[DFT (r2SCAN)] Ir4SbAs3Te4 in No. 1 (remark: doubtful): hole mass (harmonic mean over directions) = 0.326 m_e
[hybrid DFT (HSE06)] delafossite YCuO2 in No. 166, Sc replacing Cu, sublattice concentration 1/7: calculated widest gap near the Fermi level = 2.035 eV, calculated gap between filled and empty levels = 1.340 eV; vs experimental value: undoped YCuO2 (phase not stated): optical gap 3.5 eV
[DFT (r2SCAN)] Hf3Se4 in P-1: calculated band gap = 0.00 eV
[DFT (r2SCAN)] RhNiP in P4/nmm, (100) surface, 5.2 Å film: mean distance to the nearest neighbour = 2.245 Å, distance between the film's outermost nuclei = 3.474 Å, shortest distance between two atoms = 2.210 Å
[hybrid DFT (HSE06)] Mg4YAg(001) surface in No. 51, thickness t = 7.6 Å: work function = 3.45 eV
[MS-B86bl] Nb2MoSe2Te4 in No. 156, S replacing Se (site 1 of 2), sublattice concentration 1/8 (remark: doubtful: it includes the strain energy of another functional's geometry): substitution energy = -0.02 eV
[DFT-LDA] Y4SiSeS2 in P2/m, N substituting for S (site 1 of 2), 12.5% N: density of states within about 0.4 eV of the Fermi level = 0.313 states/eV per atom
[DFT (r2SCAN)] CdSbO2Cl(110) surface in No. 11, thickness t = 9.9 Å: ionization energy = 6.54 eV
[DFT (PBEsol)] LaTa2Ru3 in No. 123, neutral La vacancy, calculated in a cell of 24 atoms: density of states within about 0.4 eV of the Fermi level = 0.622 states/eV per atom
[DFT-LDA] RbLaSiC4N8 in I-4, neutral N vacancy (2-fold site), 30-atom cell: calculated widest gap near the Fermi level = 2.881 eV, calculated gap between filled and empty levels = 0.314 eV
[BLYP] Co in Fm-3m, Pb substituting for Co, 1 in 27: density of states within about 0.4 eV of the Fermi level = 1.119 states/eV per atom, spin polarisation near the Fermi level = -60.89 %, largest spin moment on one atom = 1.646 μB
[r2SCAN+rVV10] V3Cr2 in No. 139: density of states within about 0.4 eV of the Fermi level = 1.165 states/eV per atom
[DFT (r2SCAN)] Mn (manganese) in No. 217, substitutional Zn impurity (site 3 of 4), sublattice concentration 1/29 (remark: doubtful: the cells may be in different spin or electronic states, so their differences needn't come from the stated change): net spin moment of the cell = 31.98 μB, largest spin moment on one atom = 4.146 μB
[r2SCAN+rVV10] B6P5Sb in Cm: calculated widest gap near the Fermi level = 0.641 eV, calculated gap between filled and empty levels = 0.641 eV
[hybrid DFT (HSE06)] K2MgGeS4 in C2, (100) surface, 7.1 Å film: calculated smallest direct gap = 3.918 eV
[GFN1-xTB (tight binding)] TaNb2WS8 in R3m (remark: doubtful: it relaxed to a cell whose proportions differ from the given one's by over 8%): density of states within about 0.4 eV of the Fermi level = 0.683 states/eV per atom
[DFT-LDA] Ni2ZrGe2 in P4/nmm, (100) surface, 5.7 Å film: work function = 4.54 eV
[r2SCAN+SOC] In2AsSb in P1, Ge substituting for Sb (site 1 of 2), 1 in 8 (remark: doubtful: it includes the strain energy of another functional's geometry): substitution energy = 0.97 eV
[r2SCAN+rVV10] Co2AlGe in P4/mmm: density of states within about 0.4 eV of the Fermi level = 0.473 states/eV per atom
[DFT (r2SCAN)] CoGa4Al in No. 140, Sn replacing Al, sublattice concentration 1/4: lattice constant a = 6.320 Å, lattice constant c = 9.497 Å, mean distance from the doped site to its 2 nearest neighbours = 2.441 Å, change in volume per atom = 3.049 %
[DFT (PBEsol)] CaTlSbCl6(11-20) surface in No. 149, thickness t = 3.5 Å: ionization energy = 6.62 eV
[GAM] PtAu7 in No. 225, neutral Au vacancy (next to 10 Au and 2 Pt), Au-rich environment, 32 atoms per supercell (remark: doubtful: it includes the strain energy of another functional's geometry): formation energy = 0.48 eV
[r2SCAN+SOC] Zr2Se(11-20) surface in No. 194, thickness t = 3.5 Å: work function = 4.16 eV
[DFT (r2SCAN)] HfGe(010) surface in No. 63, thickness t = 10.0 Å: mean distance to the nearest neighbour = 2.711 Å, distance between the film's outermost nuclei = 7.944 Å, shortest distance between two atoms = 2.700 Å
[SevenNet-0+D3(BJ) (machine-learned potential)] chalcopyrite ZnGeP2 in I-42d, Bi substituting for Ge, 1 in 16: substitution energy = 1.33 eV
[HSE12] TiCoAl(110) surface in No. 63, thickness t = 10.9 Å: calculated band gap = 0.00 eV
[hybrid DFT (HSE06)] Ag2SbTe2Se(010) surface in No. 36, thickness t = 10.8 Å: work function = 4.97 eV
[r2SCAN+SOC] Mg4Au3Ga(110) surface in No. 123, thickness t = 6.9 Å (remark: doubtful): density of states within about 0.2 eV of the Fermi level = 0.317 states/eV per atom
[HSE12] Ba2Pt3PdGa4 in No. 21, neutral antisite Pd on the Ga sublattice (site 1 of 3), calculated in a cell of 30 atoms: density of states within about 0.4 eV of the Fermi level = 0.383 states/eV per atom
[SOGGA] Rb3LaCl6 in R-3, Ba substituting for La, 1 in 4: calculated widest gap near the Fermi level = 4.795 eV, calculated gap between filled and empty levels = 0.000 eV
[r2SCAN+D3(BJ)] Sn4PtS8Se2 in No. 156: formation energy = -0.55 eV per atom
[hybrid DFT (HSE06)] ScPd(001) surface in No. 63, thickness t = 8.9 Å: density of states within about 0.2 eV of the Fermi level = 0.624 states/eV per atom